{"formula": "Ta3CaN", "sg": "Cmcm", "xc": "SOGGA11", "calculated band gap [eV]": 0.00}
{"formula": "C12H4F4At2O2", "sg": "P-1", "xc": "LDA", "remark": "doubtful: it includes the strain energy of another functional's geometry", "formation energy [eV per atom]": -0.37}
{"formula": "Ti2SnN", "sg": "No. 194", "xc": "AM05", "remark": "doubtful: it includes the strain energy of another functional's geometry", "formation energy [eV per atom]": -1.30}
{"formula": "HfZr2S3Te3", "sg": "Cm", "case": "at 6 GPa", "xc": "LDA", "calculated band gap [eV]": 0.00}